With LDA on r²SCAN+rVV10 geometries, we obtain for a vacuum-separated ZrO2 (011) slab containing 8 cation planes and constructed from the non-centrosymmetric orthorhombic structure (space group Pca2_1) (polar axis: c, adsorbates: none) (remark: not checked against measurements; includes the effect of the field from its faces' net charge; it may have no barrier to the lower form; only metastable) a slab energy in excess of the bulk crystal divided by the total area of both surfaces of 1.802 J/m^2 and an energy above the bulk monoclinic (P21/c) polymorph of 572.0 meV per cation.

Calculations on a substrate-free HfO2 film 6 cation layers thick, cut parallel to the (001) plane of the tetragonal P42/nmc crystal (H2O adsorbed on both surfaces at 2 per 25 Å² each, indexed to lattice parameters 3.6, 3.6 and 5.2 Å) with r²SCAN+rVV10 (remark: not checked against measurements; the film left that phase as it relaxed, and what it became depends on the search) yield a surface excess energy per unit area relative to the parent crystal and gaseous H2O at 0 K, averaged over both sides of -0.428 J/m^2 and a formation energy relative to monoclinic P21/c bulk and gas-phase H2O at 0 K of 14.5 meV per cation.